- LuYCl<sub>6</sub> [R-3, No. 148]: r²SCAN0 calculated least direct gap 7.36 eV, density 3.58 g/cm³, energy above competing phases 19 meV/atom
- NaAg<sub>2</sub>SI [P4/mbm, No. 127]: hybrid DFT (HSE06) calculated band gap 1.31 eV
- HoNiIn [P-62m, No. 189]: DFT (r2SCAN) volume 19.6 Å³/atom
- Nb<sub>2</sub>Co<sub>3</sub>Ga [P6<sub>3</sub>/mmc, No. 194]: DFT (r2SCAN) volume 13.7 Å³/atom
- Fe2Ni3Pt3 [Pmmm]: DFT (r2SCAN) volume 12.9 Å³/atom
- GdIr<sub>2</sub>Pt<sub>3</sub> [P6/mmm, No. 191]: DFT (r2SCAN) largest atomic moment 7.02 μB, magnetisation 0.76 T, size of the spin polarisation at Fermi level 16 %, lead of parallel spins over the best other order 1 meV per magnetic atom
- CrIr2Zn [P63/mmc], no spin: DFT (r2SCAN) shear modulus 115 GPa, Young's modulus 300 GPa
- TlAl<sub>2</sub>TeBr<sub>5</sub> [P1, No. 1]: HSEsol calculated least direct gap 4.43 eV, calculated band gap with spin-orbit coupling 3.99 eV, density 4.16 g/cm³, energy above competing phases 22 meV/atom